DFT results

Mg6Bi2N in Fm-3m, no. 225 by r2SCAN+SOC -> electronic density of states near the Fermi level (within about 0.2 eV) 0.347 states/eV per atom
InGa3Al4Sb8 in R3m, no. 160 by DFT (LDA) -> computed bandgap energy 0.2 eV
B2PAs in P-4m2, no. 115, under 12 GPa by DFT (PBEsol) (remark: without LO-TO splitting) -> ω_max(Γ) 812 1/cm
Mo3Ru in P4/mmm, no. 123, fixed Ta3Ru cell by HSE12s+SOC -> computed bandgap energy 0.0 eV; vs experimental value: unstrained Mo3Ru (phase not stated): band gap 0 eV (a metal, no gap)